Ta2Nb2MoP5 (P-6m2)
functional: PET-OMat-S (machine-learned potential)
cell volume per atom: 15.7 Å3/atom

PbSe2 (I4/mcm)
functional: LAK
cell volume per atom: 29.0 Å3/atom